HfTa$_{5}$C$_{6}$ (P$\bar{3}$m1, no. 164) (-1.2% [0001] uniaxial strain) was studied in GGA-PBEsol, where its density of states within about 0.4 eV of the Fermi energy equals 0.291 states/eV per atom, its energy difference ΔE with respect to the unstrained lattice equals 2.580 meV atom⁻¹ and its longitudinal stress in uniaxial tension (+) or compression (−) equals -5.949 GPa.
HfZr$_{4}$S$_{10}$ (I4/m, no. 87) was studied in GGA-PBE, where its atomic volume equals 20.6 Å^3/atom.
Ga$_{3}$AlN$_{2}$P$_{2}$ (Cmm2, no. 35) (+1.2% (001) biaxial strain) was studied in GGA-PBEsol, where its lowest zone-center optical phonon frequency (negative if imaginary) equals 123.3 cm-1.
HfGe$_{2}$SiO$_{8}$ (C2, no. 5) was studied in HSE06@PBE, where its calculated lowest direct bandgap equals 6.067 eV.
InGaAl2NAs3 (Amm2, orthorhombic) was studied in MACE-MPA-0 (machine-learned potential), where its atomic volume equals 21.3 Å^3/atom.
HfMgZn$_{4}$ (Pmma, no. 51) (+0.75% (001) biaxial strain) was studied in PET-MAD-S 1.6 (machine-learned potential), where its energy difference ΔE with respect to the unstrained lattice equals 0.896 meV atom⁻¹ and its mean in-plane normal stress in the tension-positive convention equals 1.163 GPa.
Within rigid-ion Morse (force field), Sr2ZrTiO6 (I4/m) is found to have an atomic volume of 13.1 Å^3/atom.
Within GGA-PBEsol, SrZn$_{2}$As$_{2}$ (P$\bar{3}$m1, no. 164) is found to have a heat of formation of -0.65 eV/atom.
Within PET-OMat-S (machine-learned potential), AlMoCo$_{6}$ (P4/mmm, no. 123) is found to have a heat of formation of -0.13 eV/atom.
Measurements on GeO2 (P42/mnm) find a band gap of 4.68 eV (rutile). tetragonal GeO$_{2}$ was studied in GW (G₀W₀@PBEsol), where its calculated bandgap equals 3.67 eV.
Within GGA-PBEsol, PtPd$_{2}$NiSi$_{4}$ (Pm, no. 6) is found to have an atomic volume of 14.0 Å^3/atom.
Within GGA-PBE, Sc2TiAlO6 (#123) is found to have a volumetric mass density of 4.083 g/cm^3, an avg. NN distance r$_{NN}$ of 1.980 Å, a unit-cell edge length a of 3.762 Å, a lattice parameter c of 7.494 Å and a ⟨d⟩ from the Sc site to its 12 NNs of 2.662 Å.
Within GGA-PBEsol, CSi5 (P3m1) is found to have an elastic constant C$_{33}$ of 266.4 GPa, an elastic constant C$_{44}$ of 55.36 GPa, a ν$_{VRH}$ of 0.265, an empirically estimated Vickers hardness of 8.601 GPa, a polycrystalline longitudinal sound velocity of 8.363 km/s and a shear sound speed (polycrystalline) of 4.728 km/s.
Within GGA-PBEsol, WNbC2 (P4/mmm) (on the lattice of TaNbC2) is found to have a calculated bandgap of 0.00 eV.
MoSSe (P$\bar{6}$m2, no. 187) (-1% [11$\bar{2}$0] uniaxial strain) was studied in optB88-vdW (remark: doubtful), where its electron effective mass m* equals 0.68 m_e.
GeSi$_{5}$C$_{5}$Sn (R3, no. 146) (+1% (0001) biaxial strain) was studied in HSE06@PBE, where its calculated bandgap equals 2.30 eV.